Computed values

formula & symmetry & system & theory & remark & result \\
\hline
monoclinic HfO2 & P21/c & vacancy of Hf next to interstitial H, net spin 1 μB at charge 0 and 0 μB at charge -1 & hybrid DFT (HSE06) & such values missed their lab check & emission width at 0 K (electron capture at charge 0) 0.58 eV \\
hexagonal gallium nitride & - & v$_{N}$-Ge$_{Ga}$ complex, net spin 0 μB at charge +2 and 1 μB at charge +1, in a metastable form at charge +1 & HISS & the pair isn't bound at some charges; such values missed their lab check & emission width at 0 K (hole capture at charge +1) 0.38 eV \\